Calculated properties

We ran GGA-PBEsol on the (010) face of La₂InGe [Amm2, No. 38] (6.9 Å film) (remark: doubtful: the cell's symmetry or starting geometry may have kept it from a lower structure) and found that its density of states within about 0.2 eV of the Fermi level is 1.427 states/eV per atom.